Compound & Symmetry & Functional & net spin moment [μ_B/atom] & measured \\
\hline
GdRh & Pm-3m & DFT (r2SCAN) & 3.5 & GdRh (phase not stated): saturation moment per atom = 3.3 μB (4.2 K) \\
MnNaSe4U & Imma & r2SCAN+rVV10 & 0.9 & - \\
MnNi2V & I4/mmm & DFT (r2SCAN) & 0.0 & - \\
CoFe6Ge & R-3m & DFT (r2SCAN) & 2.2 & - \\
CoGeMg & Pnma & DFT (r2SCAN) & 0.0 & - \\
F2MnSeTl & P4/mmm & DFT (r2SCAN) & 0.0 & - \\
CaCl6CrCs & P312 & r2SCAN+U+rVV10 & 0.3 & - \\
Ir4O19Sr7 & P-1 & DFT (r2SCAN) & 0.0 & - \\
Sr4Ce3PaN8 & R-3m & DFT (r2SCAN) & 0.1 & - \\
Cr2GaNi9 & P4/mmm & DFT (r2SCAN) & 0.3 & - \\
AgCl6Fr2Mo & Fm-3m & r2SCAN+U+rVV10 & 0.0 & - \\
AgCoLa2 & Amm2 & DFT (r2SCAN) & 0.0 & - \\